Calculated properties

Crystal  Symmetry  Case  Functional  Remark  Change in relaxed work of separation per Pd atom (bulk-to-surface segregation energy, negative if embrittling) [eV]  Relative change in relaxed W_sep vs. the pure crystal [%]
Cu  Fm-3m  cleavage through a sheet of Pd on Cu sites in the (111) plane, 4.52 Pd per nm² or 1 per 4 primitive cells of the plane, neutral cell, cut between atomic planes 2.06 Å apart  r²SCAN  this method missed its lab check  -0.14  -3.3